At the r2SCAN level, a (11-1) slab of AuO4V (space group C2/c) shows a VBM depth below vacuum of 7.60 eV. According to r2SCAN, a (110) slab of CsInO2 (space group Pna21) has a VBM depth below vacuum of 3.23 eV. According to r2SCAN, a (101) slab of β-AlLi5O4 has a VBM depth below vacuum of 4.97 eV. At the r2SCAN+rVV10 level, a (100) slab of I2Mo2Te (space group Cmcm) shows a VBM depth below vacuum of 4.44 eV. At the r2SCAN level, a (100) slab of Ag2O4Sr (space group P42/mmc) shows a VBM depth below vacuum of 4.50 eV. According to r2SCAN, a (100) slab of AsB2P (space group I-42d) has a VBM depth below vacuum of 5.26 eV. According to r2SCAN, a (010) slab of Na2O7W2 (space group P21/c) has a VBM depth below vacuum of 6.94 eV. At the r2SCAN level, a (0001) slab of Bi2CaO6 (space group P-31m) shows a VBM depth below vacuum of 6.31 eV. At the r2SCAN level, a (010) slab of HfO4Sn (space group Amm2) shows a VBM depth below vacuum of 7.52 eV. At the r2SCAN level, a (110) slab of Mg4N4Ti (space group Cmcm) shows a VBM depth below vacuum of 3.55 eV. According to r2SCAN+rVV10, a (001) slab of anti-Ruddlesden-Popper Ca4OSb2 has a VBM depth below vacuum of 3.83 eV. At the r2SCAN level, a (0001) slab of Na2O8P2Sn (space group P-3) shows a VBM depth below vacuum of 6.86 eV.